When TiTaMnRu [Cmm2] is calculated with HSE, the calculated band gap E<sub>g</sub> is 0.00 eV.

We ran r²SCAN on Zr<sub>4</sub>Ta<sub>4</sub>Se<sub>3</sub>S [I4mm] (remark: doubtful: it includes the strain energy of another functional's geometry) and found that its ΔH<sub>f</sub> is -0.97 eV atom⁻¹.